First-principles data

Formula; Symmetry; Case; Method; Remark; Result
AgCuAl; Imm2, #44; at 1.5 GPa; DFT (PBEsol); -; "first-shell Ag bond distance (max.) 3.225 angstrom; relative volume change -1.120 %"
Ag2CuSn; P2_1/m, #11; +2% biaxial strain in the (001) plane; DFT (PBEsol); -; "first-shell Ag bond distance (max.) 3.057 angstrom; out-of-plane strain normal to (001) -2.999 %"
Pt2NiAg2Cu7; Pmmm, #47; at 4 GPa; DFT (PBEsol); -; "first-shell Ag bond distance (max.) 2.721 angstrom; relative volume change -2.096 %"
AgCu2Al; Imm2, #44; -2.4% uniaxial strain along [001]; DFT (PBEsol); -; "first-shell Ag bond distance (max.) 2.788 angstrom; average transverse strain 1.132 %"
Ag3Cu3Sn2; Pmm2, #25; +2% biaxial strain in the (001) plane; DFT (PBEsol); -; "first-shell Ag bond distance (max.) 3.078 angstrom; out-of-plane strain normal to (001) -2.629 %"
epsilon-Ag2V4O11; -; -1.5% uniaxial strain along [001]; DFT (PBE); -; "first-shell Ag bond distance (max.) 2.419 angstrom; average transverse strain 0.442 %"
Zr3Ag3Hg2; Pmm2, #25; at 8 GPa; DFT (PBEsol); -; "first-shell Ag bond distance (max.) 3.019 angstrom; relative volume change -6.255 %"
Au5Ag; P2/m, #10; -1.2% biaxial strain in the (001) plane; DFT (PBE); -; "first-shell Ag bond distance (max.) 2.955 angstrom; out-of-plane strain normal to (001) 1.619 %"
AuAg2In2; Aea2, #41; at 4 GPa; DFT (r2SCAN); -; "first-shell Ag bond distance (max.) 3.142 angstrom; relative volume change -4.821 %"
Ag2ClBr; Imma; +2.4% biaxial strain in the (001) plane; DFT (PBE); -; "first-shell Ag bond distance (max.) 2.956 angstrom; out-of-plane strain normal to (001) -3.187 %"
AlAg; C2/m, #12; -1% biaxial strain in the (100) plane; DFT (PBE); -; "first-shell Ag bond distance (max.) 3.022 angstrom; out-of-plane strain normal to (100) 1.646 %"
Ag3VO4; P-1, #2; -; DFT (r2SCAN); -; first-shell Ag bond distance (max.) 2.385 angstrom
Ag2CO3; P21/m; +4.5% biaxial strain in the (100) plane; DFT (PBEsol); -; first-shell Ag bond distance (max.) 2.418 angstrom
AgCu4As3S4; Pm, #6; +1.5% biaxial strain in the (001) plane; DFT (PBE); -; "first-shell Ag bond distance (max.) 2.801 angstrom; out-of-plane strain normal to (001) -1.535 %"
AgCu2Sn; Amm2, #38; +1% biaxial strain in the (100) plane; DFT (PBEsol); -; "first-shell Ag bond distance (max.) 3.071 angstrom; out-of-plane strain normal to (100) -1.053 %"
MoAg; Cmmm, #65; +1.2% biaxial strain in the (010) plane; DFT (PBEsol); doubtful; first-shell Ag bond distance (max.) 2.952 angstrom
KY2AgO4; C2/m, #12; -1.6% biaxial strain in the (010) plane; DFT (PBEsol); -; "first-shell Ag bond distance (max.) 2.645 angstrom; out-of-plane strain normal to (010) 1.033 %"
YAgSTe; Pmm2, #25; +1% biaxial strain in the (001) plane; DFT (r2SCAN); -; "first-shell Ag bond distance (max.) 2.916 angstrom; out-of-plane strain normal to (001) -0.953 %"
Ag5AuIn2; C222, #21; +1.6% uniaxial strain along [010]; DFT (PBEsol); -; "first-shell Ag bond distance (max.) 2.966 angstrom; average transverse strain -0.622 %"
Ag2Ni3Sn2; Cm, #8; -3% biaxial strain in the (010) plane; DFT (PBEsol); -; "first-shell Ag bond distance (max.) 3.201 angstrom; out-of-plane strain normal to (010) 3.679 %"
Pt5AgCu3Al3; P2/m, #10; -3% biaxial strain in the (100) plane; DFT (PBEsol); -; "first-shell Ag bond distance (max.) 2.855 angstrom; out-of-plane strain normal to (100) 3.138 %"
AgCu3In2; Amm2, #38; +1.2% biaxial strain in the (001) plane; DFT (PBEsol); -; "first-shell Ag bond distance (max.) 3.287 angstrom; out-of-plane strain normal to (001) -1.227 %"
Cs2Ag4Cl4IBr; Pm; -0.8% uniaxial strain along [001]; DFT (PBEsol); -; "first-shell Ag bond distance (max.) 2.908 angstrom; average transverse strain 0.222 %"
Au7Ag; Pmmm, #47; -0.75% uniaxial strain along [001]; DFT (PBEsol); -; first-shell Ag bond distance (max.) 2.904 angstrom